Computed values

Calculations on IrNb9S20 in P-1, No. 2 with r2SCAN+rVV10 yield a volume of 19.6 Å³ per atom.

Calculations on the Zr2Ni2In(1 1 0) surface in P4/mbm, No. 127 (outermost layer a half-occupied layer of In, subsurface Zr) with r2SCAN yield a mean surface energy of 1.89 J/m² and a mean tensile surface stress averaged over directions of 1.6 N/m.